Simulation summary

- W3MoRu2 [P4/mmm, No. 123]: r²SCAN density 15.48 g/cm³, mean distance to the nearest neighbour 2.692 Å, lattice constant a 3.201 Å, lattice constant c 8.898 Å, mean distance from the W site to its first shell of neighbours 2.847 Å
- SbSAt [P21/m, No. 11]: r²SCAN density 5.417 g/cm³, mean distance to the nearest neighbour 2.729 Å, lattice constant a 7.240 Å, lattice constant b 4.164 Å, lattice constant c 7.412 Å, β of the conventional cell 93.66 °
- CsTlBa2Br6 [R3, No. 146]: r²SCAN density 3.986 g/cm³, mean distance to the nearest neighbour 3.252 Å, lattice constant a 8.567 Å, lattice constant c 21.46 Å, mean distance from the Cs site to its 6 nearest neighbours 3.677 Å
- Cr2InB2 [Cmmm, No. 65]: r²SCAN density 7.462 g/cm³, mean distance to the nearest neighbour 2.088 Å, lattice constant a 2.923 Å, lattice constant b 12.46 Å, lattice constant c 2.939 Å, mean distance from the Cr site to its 6 nearest neighbours 2.162 Å
- LaY2CuO6 [Pm, No. 6]: r²SCAN density 5.889 g/cm³, mean distance to the nearest neighbour 2.034 Å, lattice constant a 3.768 Å, lattice constant b 5.460 Å, lattice constant c 6.704 Å, β of the conventional cell 103.2 °
- Bi3SbO8 [P-1, No. 2]: r²SCAN density 8.859 g/cm³, mean distance to the nearest neighbour 2.042 Å, lattice constant a 5.039 Å, lattice constant b 5.556 Å, lattice constant c 6.568 Å, mean distance from Bi to its 4 nearest neighbours 2.190 Å
- ScNbC2 [R-3m, No. 166]: r²SCAN density 5.709 g/cm³, mean distance to the nearest neighbour 2.253 Å, lattice constant a 3.202 Å, lattice constant c 15.91 Å, mean distance from the Sc site to its 6 nearest neighbours 2.321 Å
- InGa3Al2N6 [Pmm2, No. 25]: r²SCAN density 5.484 g/cm³, mean distance to the nearest neighbour 1.928 Å, lattice constant a 3.199 Å, lattice constant b 9.679 Å, lattice constant c 4.519 Å, mean distance from the N site to its 4 nearest neighbours 1.967 Å
- Sc3Hf [Immm]: r²SCAN density 5.456 g/cm³, mean distance to the nearest neighbour 3.222 Å, mean distance from Hf to its 12 nearest neighbours 3.231 Å
- InGaAl3N5 [R3m, No. 160]: r²SCAN density 4.806 g/cm³, mean distance to the nearest neighbour 1.917 Å, lattice constant a 3.188 Å, lattice constant c 39.51 Å, mean distance from the N site to its 4 nearest neighbours 1.963 Å
- Ba3Sc2O6 [I4/mmm, No. 139]: r²SCAN density 5.385 g/cm³, mean distance to the nearest neighbour 2.212 Å, lattice constant a 4.149 Å, lattice constant c 21.41 Å, mean distance from the Sc site to its 5 nearest neighbours 2.077 Å
- Rb2Mg2PBi [P4mm]: r²SCAN density 4.083 g/cm³, mean distance to the nearest neighbour 3.058 Å, lattice constant a 4.723 Å, lattice constant c 8.378 Å, mean distance from the Rb site to its first shell of neighbours 3.809 Å
- TlPbGaH6 [P3m1, No. 156]: r²SCAN density 6.404 g/cm³, mean distance to the nearest neighbour 1.868 Å, lattice constant a 5.560 Å, lattice constant c 4.720 Å
- SnPb2GeSe8 [P2/m]: rVV10 density 5.814 g/cm³, mean distance to the nearest neighbour 2.652 Å, lattice constant a 7.631 Å, lattice constant b 4.286 Å, lattice constant c 11.31 Å, β of the conventional cell 107.1 °
- InAl2P2N [I-4m2, No. 119]: r²SCAN density 3.811 g/cm³, mean distance to the nearest neighbour 2.205 Å, lattice constant a 3.732 Å, lattice constant c 15.32 Å, mean distance from the N site to its 4 nearest neighbours 2.038 Å
- Sn2Ge7Si [P1]: r²SCAN density 5.197 g/cm³, mean distance to the nearest neighbour 2.473 Å, lattice constant a 5.837 Å, lattice constant b 7.130 Å, lattice constant c 7.132 Å, mean distance from Ge to its 4 nearest neighbours 2.504 Å
- Ti8Ni2AgPd [I4/mmm]: r²SCAN density 6.380 g/cm³, mean distance to the nearest neighbour 2.701 Å, lattice constant a 4.206 Å, lattice constant c 21.03 Å, mean distance from Pd to its 14 nearest neighbours 2.999 Å, mean distance from Ag to its 14 nearest neighbours 2.998 Å
- AuGaS2 [R-3m]: r²SCAN density 6.820 g/cm³, mean distance to the nearest neighbour 2.329 Å, lattice constant a 3.603 Å, lattice constant c 21.49 Å, mean distance from the Ga site to its 6 nearest neighbours 2.449 Å
- CsAgBr2 [R-3m, No. 166]: r²SCAN density 4.931 g/cm³, mean distance to the nearest neighbour 3.112 Å, lattice constant a 4.499 Å, lattice constant c 23.09 Å, mean distance from the Cs site to its 6 nearest neighbours 3.543 Å
- A15 Nb: r²SCAN density 8.335 g/cm³, mean distance to the nearest neighbour 2.723 Å, lattice constant a 5.290 Å, mean distance from the Nb site to its first shell of neighbours 3.048 Å; vs measured: Nb (bc cubic, Im-3m): density = 8.57 g/cm³ (293 K)
- In6N2P3As [P3m1, No. 156]: r²SCAN density 5.432 g/cm³, mean distance to the nearest neighbour 2.382 Å, lattice constant a 3.985 Å, lattice constant c 19.67 Å, mean distance from the In site to its first shell of neighbours 2.447 Å
- InGa2AlP4 [I-42m, No. 121]: HSE06 density 3.886 g/cm³, mean distance to the nearest neighbour 2.390 Å, lattice constant a 5.571 Å, lattice constant c 11.16 Å, mean distance from the P site to its 4 nearest neighbours 2.415 Å
- Cs3KAg2Sb2 [Pm]: HSE06 density 4.513 g/cm³, mean distance to the nearest neighbour 3.272 Å, lattice constant a 6.900 Å, lattice constant b 6.720 Å, lattice constant c 7.420 Å, β of the conventional cell 106.4 °
- Mg2LaZnHg [Cmcm, No. 63]: PBEsol density 6.404 g/cm³, mean distance to the nearest neighbour 2.828 Å, lattice constant a 6.202 Å, lattice constant b 12.26 Å, lattice constant c 6.187 Å, mean distance from Zn to its 5 nearest neighbours 2.744 Å